Computed values

When Ag1 Ga1 Sr2 [Amm2, no. 38] is calculated with r²SCAN, the unit-cell edge length a is 4.710 angstrom, the b is 4.696 angstrom, the cell length c is 11.44 angstrom, the D_calc is 4.631 g/cm^3, the nearest-neighbor distance averaged over all atoms is 2.979 angstrom and the smallest interatomic separation is 2.684 angstrom. We ran r²SCAN on Te on the Se site in Co1 Hf6 Se2 [P31m, no. 157] (1 in 6) and found that its unit-cell edge length a is 7.484 angstrom, its cell length c is 3.505 angstrom, its average distance from the impurity site to the 9 nearest atoms is 2.925 angstrom and its ΔV_atom/V_atom is 1.587 %. We ran GGA-PBEsol on a (100) thin film of Mo1 Ta1 V1 (about 8 Å thick (on the ordered crystal's own axes)) and found that its unit-cell edge length a is 3.123 angstrom, its b is 9.403 angstrom, its nearest-neighbor distance averaged over all atoms is 2.570 angstrom and its thickness between the outermost atoms is 6.080 angstrom. When Fe on the Pd site (site 1 of 3) in Cu1 Pd3 Se6 [R3, no. 146] (1 in 12) is calculated with r²SCAN, the unit-cell edge length a is 6.406 angstrom, the cell length c is 16.68 angstrom, the average distance from the impurity site to the 6 nearest atoms is 2.410 angstrom and the ΔV_atom/V_atom is -1.334 %. When a (101) thin film of Au1 Ta1 (about 12 Å thick ({111} on the underlying cubic axes)) is calculated with GGA-PBEsol, the unit-cell edge length a is 2.868 angstrom, the b is 5.026 angstrom, the nearest-neighbor distance averaged over all atoms is 2.799 angstrom and the thickness between the outermost atoms is 9.454 angstrom. We ran HSE on wurtzite InAs [P63mc] and found that its unit-cell edge length a is 4.312 angstrom and its cell length c is 7.077 angstrom. In experiments on InAs (P63mc), a = 4.274 Å (wurtzite). When Ca1 Ga1 In1 Pd2 [P4/nmm, no. 129] is calculated with r²SCAN, the unit-cell edge length a is 4.398 angstrom, the cell length c is 10.55 angstrom, the D_calc is 7.122 g/cm^3, the nearest-neighbor distance averaged over all atoms is 2.683 angstrom and the smallest interatomic separation is 2.442 angstrom. We ran rVV10 on In3 Se4 [R-3m, no. 166] and found that its unit-cell edge length a is 4.090 angstrom and its cell length c is 38.39 angstrom. In experiments on it, a = 3.964, c = 39.59 Å (layered rhombohedral).